DFT results

orthorhombic ordered HfS0.5Se1.5 in Pmn21, no. 31, 2D sheet, 3-layer slab; optB88-vdW (remark: doubtful); electron affinity 5.2 eV
(10-10)-oriented α-uranic oxide surface in P-3m1, no. 164, thickness t = 16.3 Å; DFT (PBEsol); electron affinity 5.6 eV
Li2PbO3 (lithium metaplumbate), (010) slab, ≈14 Å thick, Pb → Sn substitution at the outermost Pb sites; DFT (PBEsol); electron affinity 4.8 eV
monoclinic Hf2TiS4Se2 in C2/m, no. 12, 2D sheet, 2-layer slab; HSE12s; electron affinity 5.3 eV
(001)-oriented monoclinic FrVTe2 surface in C2/c, no. 15, thickness t = 11.3 Å; HSE06 hybrid DFT (remark: doubtful); electron affinity 4.0 eV
(11-20)-oriented trigonal Cd3STe2 surface in P3m1, no. 156, thickness t = 11.1 Å; DFT (PBEsol); electron affinity 4.2 eV
(110)-oriented monoclinic aluminum orthoniobate surface, thickness t = 7.2 Å; mTASK; electron affinity 2.2 eV
ilmenite-type SnTiO3 in R-3, sheet, 1 layer; rVV10+U; electron affinity 2.9 eV
(110)-oriented triclinic cupric tungstate surface in P-1, no. 2, thickness t = 3.4 Å; HSE06 hybrid DFT (remark: not the ground state); electron affinity 5.0 eV
(100)-oriented orthorhombic Cd3S2Te surface in Imm2, no. 44, thickness t = 4.3 Å; PBEsol+D3(BJ); electron affinity 3.5 eV
monoclinic CaSb2O4 in C2/m, no. 12, 2D sheet, 2-layer slab; EV93; electron affinity 1.5 eV
monoclinic HfZrS3Se in C2/m, no. 12, 2D sheet, 1L; DFT-LDA; electron affinity 5.6 eV
(010)-oriented monoclinic BeZn3SeTe3 surface in Cm, no. 8, thickness t = 4.1 Å; HISS; electron affinity 2.5 eV
Y3Sc2InN6 in Cmmm, (010) surface, 21.3 Å film; DFT (PBEsol); electron affinity 3.1 eV
(110)-oriented cubic NaRaIrH6 surface in F-43m, no. 216, thickness t = 5.6 Å; HLE17; electron affinity 1.5 eV
(110)-oriented orthorhombic ZrCuGaSe3 surface in Cmcm, no. 63, thickness t = 10.8 Å; DFT (PBEsol); electron affinity 4.4 eV
(100)-oriented orthorhombic CdHg4Se3Te2 surface in Imm2, no. 44, thickness t = 8.9 Å; HSEsol; electron affinity 4.5 eV
Al2Te3 in Cc, (010) surface, 19.0 Å film; MGGAC; electron affinity 3.9 eV
(101)-oriented tetragonal SrBe2P2 surface in I4/mmm, no. 139, thickness t = 10.5 Å; mTASK; electron affinity 3.0 eV
(11-20)-oriented rhombohedral FrCrSe2 surface in R-3m, no. 166, thickness t = 7.7 Å; LAK; electron affinity 2.8 eV
(010)-oriented monoclinic In3GaN2As2 surface in Cm, no. 8, thickness t = 5.7 Å; DFT (PBEsol); electron affinity 4.5 eV
CuBSSe in Cc, (010) surface, 14.4 Å film; DFT (PBEsol); electron affinity 4.0 eV
(010)-oriented orthorhombic ordered Rb0.5Na2.5As surface in Immm, no. 71, thickness t = 13.4 Å; r2SCAN+D3(BJ); electron affinity 2.3 eV
NaLiBe2P2 in P-3m1, (11-20) surface, 5.5 Å film; r2SCAN meta-GGA; electron affinity 3.1 eV
monoclinic Sn4PtS8Se2 in Cm, no. 8, 2D sheet, 2-layer slab; HSE06+D3(BJ) (remark: doubtful: the reference from which the result counts may be unsound); electron affinity 4.7 eV
Cu2CrS4, 2D sheet; r2SCAN+rVV10; electron affinity 5.1 eV
SiSbTe3 in R-3, sheet, 1 layer; vdW-DF2; electron affinity 3.9 eV
(010)-oriented monoclinic AcCN2F surface in P21/m, no. 11, thickness t = 6.2 Å; r2SCAN meta-GGA; electron affinity 1.0 eV
AsO2 in Pnma, sheet, 2 layers; r2SCAN+D3(BJ); electron affinity 4.9 eV
HfZrS2Se2, 2D sheet; DFT (PBEsol); electron affinity 5.2 eV
Ca2AsH in P4/nmm, (100) surface, 6.5 Å film; DFT-LDA; electron affinity 2.2 eV
KNaC2 in Pnma, (010) surface, 8.2 Å film; HSE06 hybrid DFT; electron affinity 0.9 eV